Q: What does hybrid DFT (HSE06) give for a carbon substitutional on oxygen (C_O) in α-quartz SiO2?
A: The (+2/0) level relative to the valence band maximum is 1.96 eV, the (+2/0) level's depth below the conduction band minimum is 5.82 eV, the (0/-1) level relative to the valence band maximum is 5.11 eV, the (0/-1) level's depth below the conduction band minimum is 2.68 eV, the (-1/-2) level relative to the valence band maximum is 5.67 eV and the (-1/-2) level's depth below the conduction band minimum is 2.11 eV.

Task: estimate the r²SCAN+rVV10 with HSE06 band edges result for the hydrogen interstitial (H_i) in Cd4 S1 Se2 Te1 (I-42m).
Answer: (+1/-1) level relative to the valence band maximum 1.41 eV and (+1/-1) level's depth below the conduction band minimum 0.15 eV

Q: What does hybrid DFT (HSE06) give for a magnesium–hydrogen defect pair (Mg_B–H_i) in hexagonal BN?
A: The (+1/0) level relative to the valence band maximum is 0.71 eV, the (+1/0) level's depth below the conduction band minimum is 4.84 eV, the (0/-2) level relative to the valence band maximum is 4.94 eV and the (0/-2) level's depth below the conduction band minimum is 0.61 eV.

Task: estimate the hybrid DFT (HSE06) result for an yttrium vacancy (V_Y) in Se2 Te1 Y2 (Immm) (remark: further charges may be stable).
Answer: (+3/+1) level relative to the valence band maximum 0.38 eV, (+3/+1) level's depth below the conduction band minimum 1.76 eV, (+1/-3) level relative to the valence band maximum 0.89 eV and (+1/-3) level's depth below the conduction band minimum 1.25 eV

Task: estimate the r²SCAN with HSE06 band edges result for a calcium-on-tin antisite defect (Ca_Sn) in B2 Ca1 O6 Sn1 (R-3) (remark: further charges may be stable).
Answer: (-1/-2) level relative to the valence band maximum 2.52 eV and (-1/-2) level's depth below the conduction band minimum 3.36 eV

Q: What does r²SCAN+rVV10 with HSE06 band edges give for a tellurium-on-zinc antisite defect (Te_Zn) in Mg1 Te2 Zn1 (I-42d)?
A: The (+2/+1) level relative to the valence band maximum is 0.27 eV, the (+2/+1) level's depth below the conduction band minimum is 2.52 eV, the (+1/0) level relative to the valence band maximum is 0.68 eV, the (+1/0) level's depth below the conduction band minimum is 2.11 eV, the (0/-1) level relative to the valence band maximum is 1.64 eV and the (0/-1) level's depth below the conduction band minimum is 1.15 eV.

Task: estimate the PBE0 result for a germanium–oxygen defect pair (Ge_Si–O_N) in β-Si3N4 (P63/m) (remark: the host may rearrange around Ge_Si–O_N(-3); some electrons of Ge_Si–O_N(-3) may be the host's own).
Answer: (-1/-3) level relative to the valence band maximum 6.03 eV

Q: What does r²SCAN with HSE06 band edges give for a thulium substitutional on magnesium (Tm_Mg) in Mg1 O1 (remark: further charges may be stable; 4f levels left out)?
A: The (+1/0) level relative to the valence band maximum is 6.39 eV and the (+1/0) level's depth below the conduction band minimum is 0.15 eV.

Q: What does hybrid DFT (HSE06) give for a beryllium substitutional on boron (Be_B) in B2 Ca1 Li4 O6 (Pnnm)?
A: The (+1/0) level relative to the valence band maximum is 0.90 eV, the (+1/0) level's depth below the conduction band minimum is 5.78 eV, the (0/-1) level relative to the valence band maximum is 1.28 eV and the (0/-1) level's depth below the conduction band minimum is 5.40 eV.

Task: estimate the r²SCAN with HSE06 band edges result for a silicon vacancy (V_Si) in Ba5 N6 Si2 (P212121) (Wyck. 4a, frac. coords. 0.19 0.38 0.15).
Answer: (+4/+2) level relative to the valence band maximum 0.45 eV and (+4/+2) level's depth below the conduction band minimum 2.02 eV

Task: estimate the hybrid DFT (HSE06) result for a silicon substitutional on nitrogen (Si_N) in zinc-blende GaN (F-43m).
Answer: (+3/+1) level relative to the valence band maximum 0.88 eV and (+3/+1) level's depth below the conduction band minimum 2.13 eV

Task: estimate the PBE0 result for a fluorine–yttrium defect pair (F_O–Y_Zr) in zircon-type ZrSiO4 (remark: the host may rearrange around F_O–Y_Zr(-2)).
Answer: (0/-2) level relative to the valence band maximum 6.15 eV

Q: What does r²SCAN+rVV10 with HSE06 band edges give for a magnesium substitutional on copper (Mg_Cu) in Al1 Cu2 In1 Te4 (I-42m) (remark: further charges may be stable)?
A: The (+1/0) level relative to the valence band maximum is 1.17 eV and the (+1/0) level's depth below the conduction band minimum is 0.02 eV.

Q: What does DD-RSH-CAM give for Mg on Dy's site in DyNbO4 (I41/a) (remark: 4f levels left out)?
A: The (+2/+1) level relative to the valence band maximum is 1.62 eV, the (+2/+1) level's depth below the conduction band minimum is 5.00 eV, the (+1/-1) level relative to the valence band maximum is 1.94 eV and the (+1/-1) level's depth below the conduction band minimum is 4.68 eV.

Q: What does r²SCAN+rVV10 with HSE06 band edges give for an aluminum substitutional on magnesium (Al_Mg) in As4 Ga2 Mg1 Sn1 (I-42m)?
A: The (+1/0) level relative to the valence band maximum is 1.16 eV and the (+1/0) level's depth below the conduction band minimum is 0.01 eV.

Task: estimate the r²SCAN+rVV10 with HSE06 band edges result for a lithium substitutional on zinc (Li_Zn) in Ba1 Ca1 P2 Zn1 (Cmc21).
Answer: (0/-1) level relative to the valence band maximum 0.03 eV and (0/-1) level's depth below the conduction band minimum 1.17 eV

Task: estimate the DD-RSH-CAM result for a tin substitutional on indium (Sn_In) in Ag1 In2 P1 Se2 (I-4m2).
Answer: (+1/0) level relative to the valence band maximum 1.10 eV and (+1/0) level's depth below the conduction band minimum 0.01 eV

Task: estimate the r²SCAN+rVV10 with HSE06 band edges result for an indium-on-phosphorus antisite defect (In_P) in In1 P1.
Answer: (+2/+1) level relative to the valence band maximum 0.27 eV, (+2/+1) level's depth below the conduction band minimum 1.14 eV, (+1/0) level relative to the valence band maximum 0.64 eV, (+1/0) level's depth below the conduction band minimum 0.78 eV, (0/-1) level relative to the valence band maximum 0.99 eV and (0/-1) level's depth below the conduction band minimum 0.43 eV

Q: What does hybrid DFT (HSE06) give for a zirconium-on-barium antisite defect (Zr_Ba) in cubic BaZrO3 (remark: further charges may be stable)?
A: The (+2/+1) level relative to the valence band maximum is 3.92 eV and the (+2/+1) level's depth below the conduction band minimum is 0.76 eV.

Task: estimate the r²SCAN+rVV10 with HSE06 band edges result for a lithium substitutional on cadmium (Li_Cd) in Cd1 Se1 (P63mc) (2b position, fractional coordinates 1/3, 2/3, 0.25) (remark: further charges may be stable).
Answer: (0/-1) level relative to the valence band maximum 0.13 eV and (0/-1) level's depth below the conduction band minimum 1.43 eV

Task: estimate the r²SCAN with HSE06 band edges result for a sulfur vacancy (V_S) in Ga1 S6 Y3 (Cmc21) (Wyckoff site 8b, x = 0.16, y = 0.03, z = 0.29) (remark: further charges may be stable).
Answer: (+2/+1) level relative to the valence band maximum 2.45 eV, (+2/+1) level's depth below the conduction band minimum 0.65 eV, (+1/0) level relative to the valence band maximum 2.81 eV and (+1/0) level's depth below the conduction band minimum 0.29 eV

Task: estimate the hybrid DFT (HSE06) result for Cl on O's site in LiNb3O8 (Cmcm) (site 4c at 0 0.92 0.25) (remark: further charges may be stable).
Answer: (+1/0) level relative to the valence band maximum 4.08 eV and (+1/0) level's depth below the conduction band minimum 0.07 eV

Task: estimate the r²SCAN+rVV10 with HSE06 band edges result for a silicon vacancy (V_Si) in In1 Si1 Te3 (P-31m) (remark: further charges may be stable).
Answer: (+2/0) level relative to the valence band maximum 0.67 eV, (+2/0) level's depth below the conduction band minimum 0.28 eV, (0/-2) level relative to the valence band maximum 0.68 eV and (0/-2) level's depth below the conduction band minimum 0.27 eV

Task: estimate the DFT (r2SCAN) result for a nitrogen–hydrogen defect pair (N_O–H_i) in baddeleyite (ZrO2) (remark: N_O–H_i(+6) may not be converged; N_O–H_i(+5) may not be converged).
Answer: (+6/+5) level relative to the valence band maximum -0.02 eV